Calculated properties

Q: What does HSE06 hybrid DFT give for ordered Al0.5Ga0.5 (space group Cmcm) (remark: doubtful: it relaxed to a cell whose proportions differ from the given one's by over 8%)?
A: The density of states within about 0.2 eV of the Fermi level is 0.461 states/eV per atom and the mean Fermi velocity is 11.41 10⁵ m/s.

Q: What does rev-vdW-DF2 give for Ta2ZnC (space group R-3m)?
A: The volume is 14.2 Å³/atom.

Task: estimate the HSE06 hybrid DFT result for Be2AsN3 (space group Cmc2_1) (keeping the Be2PN3 lattice).
Answer: calculated band gap 5.46 eV

Task: estimate the r2SCAN meta-GGA result for Pb5SnZnSe7 (space group R3m) (under uniaxial strain of -1% in the [0001] direction).
Answer: volume 27.6 Å³/atom

Q: What does HSE06 hybrid DFT give for YGeTaO6 (space group P-31c)?
A: The energy of formation is -2.83 eV/atom.

Task: estimate the r2SCAN meta-GGA result for Y5OSe4 (space group I4/m).
Answer: density of states within about 0.2 eV of the Fermi level 0.519 states/eV per atom

Task: estimate the GFN1-xTB (tight binding) result for NbW3S3Se5 (space group P3m1) (at 1 GPa).
Answer: calculated band gap 0.00 eV

Q: What does HSE06+D3 give for SiHBr3 (space group P6_3) (under an applied pressure of 2 GPa)?
A: The lattice constant a is 6.865 Å, the lattice constant c is 6.352 Å, the density is 3.443 g/cm³ and the mean distance to the nearest neighbour is 1.896 Å.

Q: What does HSE06 hybrid DFT give for NaAg3HfTe4 (space group P-43m)?
A: The volume is 33.1 Å³/atom.

Task: estimate the SevenNet-l3i5 (machine-learned potential) result for La2FeRhO6 (space group R-3).
Answer: lowest optical phonon at the zone centre (negative if imaginary) 59.75 cm⁻¹

Q: What does WC give for CaLaPt2Ni6B2 (space group P6/mmm) (+2% isotropic strain within the (0001) plane)?
A: The density of states within about 0.4 eV of the Fermi level is 0.492 states/eV per atom, the energy relative to the unstrained cell is 9.665 meV/atom and the mean in-plane stress, positive in tension is 5.820 GPa.

Task: estimate the PBEsol+DMFT result for RhSn2 (space group Cmce) (under uniaxial strain of -1% in the [100] direction).
Answer: largest lasting moment of a d shell in the paramagnet 0.020 μB, largest instantaneous moment of a d shell 1.130 μB and mass enhancement of the quasiparticles 1.048